Simulation summary

HSE06 run on O vacancy with added H near the interface of SiO2 on the polar faces of 4H-SiC, 0.9 Å inside the amorphous SiO2 layer from interface 1, which it forms with the Si face ((0001)) of 4H-SiC (remark: one site in one model; a metastable level; the passivant doesn't stay bonded at the defect; this method missed its lab check) finished: thermodynamic transition level ε(+3/+2) relative to the 4H-SiC valence band maximum = 0.81 eV